First-principles data

Crystal  Symmetry  Method  Result
LaPtSn3  P21/m  r2SCAN  number of electrons in occupied 5s states per Sn atom 1.5; EF-referenced center of mass of the occupied Sn 5s partial DOS -7.46 eV; number of electrons in occupied 5p states per Sn atom 2.6; EF-referenced center of mass of the occupied Sn 5p partial DOS -3.16 eV
K2RuO3(OH)2  P212121  r2SCAN  number of electrons in occupied 3p states per K atom 6.0; centre of gravity of the occupied K 3p states with respect to the top of the valence band -12.19 eV; number of electrons in occupied 4d states per Ru atom 5.4; centre of gravity of the occupied Ru 4d states with respect to the top of the valence band -4.84 eV; number of electrons in occupied 2p states per O atom 4.9; centre of gravity of the occupied O 2p states with respect to the top of the valence band -3.11 eV
La3Mg3Pd2In  P-62m  r2SCAN  number of electrons in occupied 5d states per La atom 2.3; EF-referenced center of mass of the occupied La 5d partial DOS -1.85 eV; number of electrons in occupied 4f states per La atom 0.2; EF-referenced center of mass of the occupied La 4f partial DOS -1.52 eV; number of electrons in occupied 4d states per Pd atom 9.3; EF-referenced center of mass of the occupied Pd 4d partial DOS -3.23 eV
CaPd4CuGa2  R-3m  r2SCAN  number of electrons in occupied 4d states per Pd atom 9.4; EF-referenced center of mass of the occupied Pd 4d partial DOS -3.28 eV; number of electrons in occupied 3d states per Cu atom 9.8; EF-referenced center of mass of the occupied Cu 3d partial DOS -2.57 eV; number of electrons in occupied 4s states per Ga atom 1.3; EF-referenced center of mass of the occupied Ga 4s partial DOS -6.91 eV